Computed values

Formula & Symmetry & Case & Method & Result \\
\hline
Sn4PtS10 & P-3m1 & neutral S vacancy (site 4 of 5), 45-atom cell & vdW-DF2 & theoretical widest gap near the Fermi level 0.845 eV; theoretical gap between filled and empty levels 0.845 eV \\
KIrS2 & R-3m & (11-20) surface, 5.6 Å film & mBEEF & work function 3.68 eV \\